## monoclinic ZrO2, palladium at the zirconium position, charge +1, spin 1/2, about C1 symmetry, nucleus: Zr with 7 O at 2.05 to 2.36 Å, 2.36 Å from the atom with the most spin
DD-PBE0 on HSE06 geometries results
remark: hardly checked against measurements for such a metal; a lower, rearranged state exists; the isotropic part lacks core polarization
anisotropic component (A∥ − A_iso)/2 of the ⁹¹Zr hyperfine tensor: 0.37 MHz